r2SCAN predicts that caesium thiocyanate [Pnma] has a modulus of elasticity in shear of 5 GPa and a Young's modulus E of 13 GPa. r2SCAN predicts that chromium monophosphide [Pnma] has a density of 4.95 g/cc, a ΔE vs. competing phases of -95 meV atom⁻¹, a cohesive energy of 4.01 eV per atom and a Fermi-level density of states of 0.21 per eV per atom. As measured, it has a density of 5.49 g/cm³ (X-ray). the study of a defect (r2SCAN, against HSE06's band edges, with one trapped carrier's self-interaction removed) predicts that a F interstitial defect (Fᵢ) in Al₂SnO₅ [Cmcm] has a ΔEf of the defect at midgap under optimal growth conditions for its formation of 1.48 eV and a formation energy of the interstitial with the Fermi level at midgap, referenced to the pure element of -1.48 eV. r2SCAN predicts that B2 HfRu [Pm-3m] has a bulk modulus of 209 GPa. r2SCAN gives CeIr3B2 [P6/mmm] a bulk modulus of 259 GPa. r2SCAN gives the (111) surface of LiNiNbO4 [P4322] (remark: may be polar) a surface energy γ of 1.10 J/m2. r2SCAN+rVV10 gives Nb2S3 [P21/m] a density of 5.23 g/cc, a ΔE vs. competing phases of 76 meV atom⁻¹, a cohesive energy of 5.84 eV per atom and a Fermi-level density of states of 0.48 per eV per atom. When Nb2S3 (phase not stated) is measured, the density is 5.9 g/cm³ (pycnometry). r2SCAN gives Ba₂Sn [Pnma] a density of 4.90 g/cc, a ΔE vs. competing phases of -64 meV atom⁻¹ and a cohesive energy of 3.21 eV per atom. r2SCAN gives LaMg₄Al₂ [Pnnm] (treated as non-magnetic) an enthalpy of formation of -0.18 eV per atom. r2SCAN predicts that Ba₂Cu₅Si₄(001) [C2/m] has a ΔE_ads of undissociated NH₃ at the r²SCAN level of -0.68 eV. HSE06 predicts that ZrSnO₄ [P2/c] has a magnetic moment of 0.00 Bohr magnetons per atom. r2SCAN predicts that Al₇BN₈ [Cm] has a bulk modulus of 221 GPa. band alignment (HSE06, as a correction to r2SCAN+rVV10) gives the (001) surface of Y6CrGe2S14 [P1] a minimum band offset relative to GaAs (HSE06) of -0.02 eV, an Ev(GaAs) − Ev (HSE06, lowest-energy facet) of -0.02 eV and a conduction-band discontinuity with respect to GaAs (HSE06 hybrid functional, lowest-energy surface) of 0.27 eV. r2SCAN gives Fe₅Pd₇(20-1) [C2/m] a surface energy γ of 1.71 J/m2. r2SCAN predicts that TaNb₂Mo₂ [Cmcm] has a modulus of elasticity in shear of 59 GPa and a Young's modulus E of 163 GPa. PBEsol gives BaMg12 [I4/mmm] a bulk modulus of 33 GPa. r2SCAN+rVV10 gives Ba₂MnSe₃ [Pnma] a magnetic moment of 0.00 Bohr magnetons per atom. r2SCAN predicts that YHf₃N₄ [Cmmm] has a magnetic moment of 0.00 Bohr magnetons per atom. the study of doping limits (r2SCAN, against HSE06's band edges) gives corundum-type Mg4Ta2O9 [P-3c1] an EC − EF at the n-type doping limit of 0.47 eV and a Fermi-level limit for hole doping, measured upward from the top of the valence band of 1.68 eV. G0W0 with spin-orbit coupling predicts that RuTeSe [P213] has a theoretical VBM–CBM gap of 0.51 eV. a fit to the RPA's screening (on r2SCAN's bands) gives Cs₂HfW₃O₁₂ [R-3m] a screening wavenumber of 1.29 Å⁻¹. r2SCAN+rVV10 predicts that CdSnGeAsP(013) [P1] has a surface energy γ of 0.82 J/m2. r2SCAN gives Pu3InN [Pm-3m] a density of 12.32 g/cc, a ΔE vs. competing phases of -20 meV atom⁻¹, a cohesive energy of 4.27 eV per atom and a Fermi-level density of states of 1.36 per eV per atom. r2SCAN predicts that ZnAl2S4 [I-4] has a density of 2.82 g/cc, a ΔE vs. competing phases of -23 meV atom⁻¹ and a cohesive energy of 4.12 eV per atom. When ZnAl2S4 (wurtzite, P63mc) is measured, the density is 2.65 g/cm³ (direct experimental density, not x-ray). r2SCAN gives Fe₇Rh [P-6m2] an enthalpy of formation of 0.10 eV per atom. HSE06 gives La2ZnPtO6 [P21/c] an atomic volume of 12.6 A^3/atom. HSE06 predicts that CuGeAsTe [Pca2₁] has a theoretical VBM–CBM gap of 0.32 eV. r2SCAN predicts that ordered In₀.₅Ga₀.₅AlO₃(100) [C2/c] has a surface energy γ of 0.62 J/m2. r2SCAN gives Co₅Ir₃ [C2/c] a density of 14.76 g/cc, a ΔE vs. competing phases of 34 meV atom⁻¹, a cohesive energy of 5.59 eV per atom and a Fermi-level density of states of 0.90 per eV per atom. r2SCAN gives interstitial C in AlRuO4 [P21/c] a partial atomic volume of a single added C atom of 8.0 Å^3 and a ΔM_tot of the cell on adding one C atom of 2 Bohr magnetons. HSE06 gives LiBiSi2O6 [C2/c] a theoretical VBM–CBM gap of 5.10 eV. derived from HSE06, and from the study of doping limits (r2SCAN+rVV10, against HSE06's band edges) gives CuMg₂InS₄ [I-42m] a width of the Fermi-level window between the doping limits of 1.01 eV.